First-principles data

Calculations on TS2 for the aqueous Cl2 oxidation of the Ga-As bond in the Ga(OH)2(H2O)-AsH2 cluster model of GaAs (3 further explicit waters, etchant at 1 mol/L, multistep oxidation; at this point: Ga-Cl forms and Ga-As breaks) with ωB97M-V/SMD//B3LYP-D4 yield a Wiberg bond order between the central Ga and the leaving As of 0.56, an intrinsic atomic orbital (IAO) charge on the Ga center of 1.17 e, an IAO charge on the leaving As of 0.62 e and a Ga-Cl Wiberg bond order (forming bond) of 0.18.